Calculated properties

trigonal Al6PAs5 (No. 156), v_{Al}⁰ defect (site 6 of 6), cell size N_atoms = 48 by PBE -> largest spin moment on one atom 0.182 μB